Calculated properties

crystal; system; method; lowest q = 0 optical phonon frequency ν_opt (minus sign if imaginary) [cm^-1]
vacancy-ordered double perovskite Cs2PdCl6; at the lattice parameters of Cs2PdBr6; PBEsol; 37.93